PBEsol predicts that WTaGeSi₃ (Amm2) has a lattice constant a of 4.611 Å, a lattice constant b of 4.612 Å, a lattice constant c of 8.061 Å, a density of 10.11 g/cm³, a mean distance to the nearest neighbour of 2.651 Å and a shortest distance between two atoms of 2.642 Å.